Simulation summary

formula	method	remark	result
amorphous Fe59Co23B12Al6	r2SCAN meta-GGA	a learned potential made the glass	harmonic cV at 100 K 0.239 J/g·K; harmonic cV at 150 K 0.336 J/g·K; harmonic cV at 200 K 0.392 J/g·K; harmonic cV at 250 K 0.425 J/g·K; harmonic cV at 300 K 0.446 J/g·K; harmonic cV at 400 K 0.470 J/g·K
amorphous Al-Zr-O-N (cation ratio Al:Zr = 58:42, N/(N+O) = 0.47)	r2SCAN+rVV10	a learned potential made the glass; this method failed its lab check; its conductivities tend to be low	thermal conductivity at 600 K from Allen-Feldman theory 1.26 W/m-K